First-principles data

Within r2SCAN+U+rVV10, Ni(OH)2 in Cm is found to have a maximum altermagnetic spin splitting of 0.67 eV, an average altermagnetic (AM) splitting of opposite-spin bands of 0.073 eV and an altermagnetic (AM) stabilisation energy ΔE = min(E_non-AM) − min(EAM) of 3.9 meV per magnetic atom.

LiBaPO4 in P31c was studied in r2SCAN meta-GGA, where its r2SCAN electronic dielectric constant equals 2.69.

Within GGA-PBE, Zr2Os2Si in C2/c is found to have a V/N of 18.2 A^3/atom.

Within r2SCAN meta-GGA, K₂Hg₂MnS₄ in C2/c is found to have a magnetization M of 0.00 Bohr magnetons per atom.

Within r2SCAN meta-GGA, FeCoAs in P4/nmm is found to have a formation energy from the elements of -0.06 eV/atom.

PtIrF₈ in C2 was studied in GGA-PBE, where its maximum local magnetic moment equals 0.43 Bohr magnetons, its magnetic polarization J equals 0.08 T, its abs(P(EF)) equals 100 % and its energy change from FM to the most stable non-FM ordering equals 1 meV per magnetic atom.

dialuminum triselenide (Al₂Se₃) in Cc was studied in r2SCANh, where its calculated minimum direct band gap equals 3.12 eV, its ρ equals 3.83 g/cm^3 and its energy relative to competing phases equals -46 meV atom⁻¹. When it is measured, the band gap is 3.1 eV (α, monoclinic) and the density is 3.91 g/cm³ (monoclinic).

Within GGA-PBE, CuPtO2 in Pmna is found to have a magnetization M of 0.00 Bohr magnetons per atom.

Within r2SCAN+rVV10, La₃Cu₃Sb₄ in I-43d is found to have a calculated minimum direct band gap of 0.43 eV.

Mg4Pt3H2 in I4/mmm was studied in r2SCAN meta-GGA, where its ρ equals 9.67 g/cm^3, its energy relative to competing phases equals 83 meV atom⁻¹, its E_coh per atom equals 3.79 eV/atom and its electronic DOS g(EF) equals 0.15 per eV per atom.

Within r2SCAN+rVV10, PdI₂Br in Fddd is found to have a magnetization M of 0.00 Bohr magnetons per atom.

L21 LaAu₂In was studied in r2SCAN meta-GGA, where its ρ equals 11.52 g/cm^3, its energy relative to competing phases equals 21 meV atom⁻¹, its E_coh per atom equals 4.06 eV/atom and its electronic DOS g(EF) equals 0.44 per eV per atom.